Task: estimate the r2SCAN+rVV10 result for CdTlSbBr₆ (112̄0) (space group P312) (t_film = 10.7 Å).
Answer: E_surf 0.22 J/m2

Task: estimate the r2SCAN meta-GGA result for NiPt₃Y₂Ge₄ (space group C222).
Answer: electronic DOS in a window of about ±0.4 eV centered on the Fermi energy 0.514 states/eV per atom

Task: estimate the r2SCAN+D3(BJ) result for bromine replacing selenium in 2H-NbSe₂ (space group P6₃/mmc) (sublattice concentration 1/16) (remark: doubtful: the cells may differ in a second way, such as a distortion that only some of them made, so their differences needn't come from the stated change).
Answer: energy of substitution -0.82 eV

Task: estimate the HSE06 hybrid DFT result for ZnRbI₃ (space group C2/m).
Answer: smallest interatomic separation 2.581 Å

Q: What does DFT-LDA give for In₅CuY (space group P4/mmm)?
A: The electronic DOS in a window of about ±0.4 eV centered on the Fermi energy is 0.415 states/eV per atom.

Task: estimate the WC result for Br substituting for I (site 1 of 2) in a sheet of ZrI2 (1 in 24).
Answer: theoretical maximum bandgap in the neighbourhood of the Fermi energy 0.401 eV and theoretical HOMO-LUMO energy gap ΔEHL 0.401 eV

Task: estimate the HSE06 hybrid DFT result for CuAg₄La₅ (110) (space group P4/mmm) (t_film = 5.2 Å).
Answer: work function φ 2.74 eV

Task: estimate the SevenNet-0 (machine-learned potential) result for Ru₃Ba₂O₁₀ (space group C2/m).
Answer: atomic volume 15.0 Å3/atom

Q: What does GAM give for In₃AuYb₃Ge₂ (101̄0) (space group P6̄2m) (t_film = 12.6 Å)?
A: The electronic DOS in a window of about ±0.2 eV centered on the Fermi energy is 0.401 states/eV per atom.

Task: estimate the r2SCAN meta-GGA result for Ga₂In₆As₅Sb₃ (space group Cm).
Answer: length of lattice vector a 28.63 Å, unit-cell edge length b 4.361 Å and unit cell dimension c 7.571 Å

Task: estimate the r2SCAN+SOC result for AgCa₂ (101) (space group I4/mcm) (t_film = 12.2 Å) (remark: doubtful).
Answer: electronic DOS in a window of about ±0.2 eV centered on the Fermi energy 0.763 states/eV per atom

Task: estimate the HSE06 hybrid DFT result for the (110) surface of La2IrPd (space group Fm-3m) (7.6 Å film) (remark: doubtful).
Answer: electronic DOS in a window of about ±0.2 eV centered on the Fermi energy 0.543 states/eV per atom

Task: estimate the r2SCAN meta-GGA result for a neutral silver monovacancy in Ag₂Sr₃ (space group R3̄) (supercell of 30 atoms).
Answer: average outward displacement of the defect's nearest neighbors 0.032 Å and largest displacement of a host atom 0.166 Å

Q: What does TM give for Al₃Ag₂La (space group P6/mmm)?
A: The electronic DOS in a window of about ±0.4 eV centered on the Fermi energy is 0.322 states/eV per atom.

Q: What does GGA-PBEsol give for tin replacing titanium in AlB2-type TiB₂ (space group P6/mmm) (sublattice concentration 1/8)?
A: The energy of substitution is 7.59 eV.

Q: What does GGA-PBEsol give for the (010) surface of Sc6SiSe3S2 (space group C2/m) (11.2 Å film)?
A: The E_surf is 1.08 J/m2.

Q: What does SCAN+rVV10 give for a neutral germanium monovacancy in L21 Co₂CrGe (pure-element reservoirs, 32-atom supercell) (remark: doubtful: it includes the strain energy of another functional's geometry)?
A: The formation energy E_f is 4.72 eV.

Task: estimate the PET-OMat-S (machine-learned potential) result for scandium replacing iron (next to 4 Fe and 4 Ge) in CoFe₂Ge (space group F4̄3m) (sublattice concentration 1/16).
Answer: energy of substitution 0.65 eV

Task: estimate the r2SCAN meta-GGA result for neutral nitrogen in an interstitial position in PtTi₂ (space group I4/mmm) (supercell of 27 atoms).
Answer: largest displacement of a host atom 0.425 Å

Q: What does HSEsol give for Zn₃Cu₂ (100) (space group Fdd2) (t_film = 8.7 Å)?
A: The electronic DOS in a window of about ±0.2 eV centered on the Fermi energy is 0.260 states/eV per atom.

Q: What does HSE06 hybrid DFT give for HfTi5C3 (space group C2/m)?
A: The electronic DOS in a window of about ±0.4 eV centered on the Fermi energy is 0.431 states/eV per atom.

Q: What does DFT-LDA give for ZnPb₃STe₂Se (space group Pm)?
A: The ΔHf is -0.39 eV atom⁻¹.

Task: estimate the DD-r2SCANH result for iron replacing magnesium in Mg₂C₃ (space group Pnnm) (sublattice concentration 1/16).
Answer: total magnetic moment per cell 4 μ_B and largest local magnetic moment (spin contribution) 3.538 μ_B

Task: estimate the WC result for Hf4NiGe (space group I422).
Answer: electronic DOS in a window of about ±0.4 eV centered on the Fermi energy 1.086 states/eV per atom

Q: What does PET-MAD-S 1.6 (machine-learned potential) give for MoV₂Ti (space group Fm3̄m)?
A: The atomic volume is 14.7 Å3/atom.

Q: What does r2SCAN+D4 give for ZnCaSrAs₂ (space group Cmc2₁)?
A: The theoretical minimum direct band gap is 1.184 eV.

Task: estimate the MS1 result for neutral arsenic on the niobium site (site 3 of 3) in Nb₄Ta₂As₃P₃ (space group C2) (pure-element reservoirs, 36-atom supercell) (remark: doubtful: it includes the strain energy of another functional's geometry).
Answer: formation energy E_f 4.45 eV

Task: estimate the r2SCAN+SOC result for a neutral selenium monovacancy (site 2 of 4) in VWS₂Se₂ (space group P1) (pure-element reservoirs, 24-atom supercell) (remark: doubtful: it includes the strain energy of another functional's geometry).
Answer: formation energy E_f 2.46 eV

Task: estimate the r2SCAN meta-GGA result for MgBa₃O (space group Pm3̄m).
Answer: electronic DOS in a window of about ±0.4 eV centered on the Fermi energy 0.858 states/eV per atom

Task: estimate the HSE06 hybrid DFT result for nickel replacing platinum in PtN₂ (space group Pa3̄) (sublattice concentration 1/16) (remark: doubtful: it includes the strain energy of another functional's geometry).
Answer: energy of substitution 0.33 eV

Q: What does r2SCAN meta-GGA give for MoZr₂Ge₂ (100) (space group P4/mbm) (t_film = 10.2 Å)?
A: The work function φ is 3.96 eV.

Q: What does r2SCAN meta-GGA give for tin replacing antimony in Nb₂HfSb (space group Cmcm) (5.56% Sn-doped)?
A: The electronic DOS in a window of about ±0.4 eV centered on the Fermi energy is 0.669 states/eV per atom.